According to DFT-r2SCAN, In substituting for Zn in Cu2ZnSnS4 (Pmn21) (1 in 4) has a substitutional energy of 1.26 eV.
According to DFT (LDA), O on the F site (O(F)) (site 2 of 3) in CaCrF5 (No. 15) (1/20 substitution) (remark: doubtful: it includes the strain energy of another functional's geometry) has a substitutional energy of 1.86 eV.
At the BEEF-vdW level, Ca on the Nd site (Ca(Nd)) in NdNi2P2 (No. 139) (1/5 substitution) (remark: doubtful: it includes the strain energy of another functional's geometry) shows a substitutional energy of 0.01 eV.
According to DFT-HSE06, vanadium on the Mo site in rhombohedral molybdenum diboride (1/8 substitution) has a substitutional energy of -0.73 eV.
According to PET-OMat-S (machine-learned potential), Pb on the Ag site (Pb(Ag)) in Ca2IrAgC (No. 123) (1/6 substitution) has a substitutional energy of -0.26 eV.
At the DFT-HSE06 level, Ga on the Si site (Ga(Si)) in BaCa2MgSi2O8 (No. 147) (1/6 substitution) (remark: doubtful: it includes the strain energy of another functional's geometry) shows a substitutional energy of 6.65 eV.
According to BLYP, Ta substituting for Nb in NbWSi3C5 (P3m1) (1 in 4) (remark: doubtful: it includes the strain energy of another functional's geometry) has a substitutional energy of -0.19 eV.
According to DFT-PBEsol, S on the B site (S(B)) in primitive tetragonal YRh4B4 (1/16 substitution) has a substitutional energy of 0.69 eV.
At the r²SCAN+SOC level, Ge substituting for Sn (site 2 of 3) in La2Pt3AgSn4 (P-4m2) (1 in 16) shows a substitutional energy of 0.07 eV.
At the DFT-HSE06 level, Pb substituting for Bi in Sr3Pd4Bi2Sb2 (P-3m1) (1 in 8) shows a substitutional energy of -0.08 eV.
At the DFT-HSE06 level, Cu on the Pd site (Cu(Pd)) (5-fold site) in Y2Pd3ZnSi4 (No. 115) (1/12 substitution) shows a substitutional energy of 1.28 eV.
At the vdW-DF-C09 level, Pb on the Ag site (Pb(Ag)) (site 3 of 4) in Au5Ag4In6 (No. 8) (1/12 substitution) (remark: doubtful: it includes the strain energy of another functional's geometry) shows a substitutional energy of -0.37 eV.
According to DFT-r2SCAN, Pd on the Pt site (Pd(Pt)) in PtAu3 (No. 187) (1/9 substitution) has a substitutional energy of -0.22 eV.
At the DFT-HSE06 level, As on the P site (As(P)) in PdWP2 (No. 194) (1/16 substitution) shows a substitutional energy of 0.56 eV.
At the BEEF-vdW level, Bi substituting for Se in InGa3Te3Se (P3m1) (1 in 4) (remark: doubtful: it includes the strain energy of another functional's geometry) shows a substitutional energy of 1.82 eV.
According to WC, Hf substituting for Y in Mg5La2Y (C2/m) (1 in 4) (remark: doubtful: it includes the strain energy of another functional's geometry) has a substitutional energy of 1.06 eV.
According to DFT-PBEsol, Al on the Ge site (Al(Ge)) (site 1 of 2) in ordered Ge1.5Si1.5N4 (No. 143) (1/6 substitution) has a substitutional energy of -0.75 eV.
At the DFT-HSE06 level, Ni on the Zn site (Ni(Zn)) in zinc silicate phase II (1/8 substitution) (remark: doubtful: it includes the strain energy of another functional's geometry) shows a substitutional energy of 0.74 eV.
At the DFT-PBEsol level, Gd on the In site (Gd(In)) in delafossite copper indium oxide (No. 166) (1/7 substitution) shows a substitutional energy of -4.38 eV.
At the r²SCAN+SOC level, Pd on the Zn site (Pd(Zn)) in copper zinc silicon sulfide (Cu2ZnSiS4) (No. 31) (1/4 substitution) (remark: doubtful: it includes the strain energy of another functional's geometry) shows a substitutional energy of 2.05 eV.
According to TM, B substituting for N (next to 3 Mo and 3 Zr) in ZrMoN2 (Pnma) (1 in 16) (remark: doubtful: it includes the strain energy of another functional's geometry) has a substitutional energy of 1.36 eV.
According to DFT-PBEsol, Cl on the Se site (Cl(Se)) (next to 1 Ca and 5 La) in CaLa4Se5 (No. 87) (1/15 substitution) has a substitutional energy of 0.64 eV.
According to r²SCAN+SOC, Ti on the Nb site (Ti(Nb)) in Nb8Fe2PdSb4 (No. 5) (1/16 substitution) (remark: doubtful: it includes the strain energy of another functional's geometry) has a substitutional energy of -0.46 eV.
According to DFT-PBEsol, Pt on the Pb site (Pt(Pb)) in scrutinyite (lead(IV) oxide) (1/8 substitution) has a substitutional energy of 1.00 eV.
According to MACE-MPA-0 (machine-learned potential), Se on the S site (Se(S)) in La8P3NS3 (No. 166) (1/6 substitution) has a substitutional energy of 0.39 eV.
According to DFT-r2SCAN, Mn on the Nb site (Mn(Nb)) in monoclinic aluminium niobate (No. 12) (1/6 substitution) has a substitutional energy of 5.86 eV.
According to DFT-PBEsol, Te on the Se site (Te(Se)) (site 2 of 3) in SrPSe3 (No. 14) (1/24 substitution) has a substitutional energy of 0.58 eV.
At the PET-OMat-S (machine-learned potential) level, Ag on the Ir site (Ag(Ir)) in Mg3Y3Ir2Al (No. 157) (1/6 substitution) shows a substitutional energy of 0.84 eV.
At the BEEF-vdW level, Cr substituting for V in Ta2VSi2 (P4/mbm) (1 in 6) (remark: doubtful) shows a substitutional energy of 0.60 eV.
According to DFT-r2SCAN, Zn on the Al site (Zn(Al)) (next to 4 Rh and 4 Ru) in Ru3RhAl4 (No. 123) (1/16 substitution) has a substitutional energy of 1.63 eV.
At the DFT-r2SCAN level, Cl substituting for O in YAsO (Cm) (1 in 10) (remark: doubtful: it includes the strain energy of another functional's geometry) shows a substitutional energy of 4.14 eV.
According to vdW-DF2, Pb substituting for Si in thortveitite (Sc2Si2O7) (C2/m) (1 in 6) has a substitutional energy of 7.16 eV.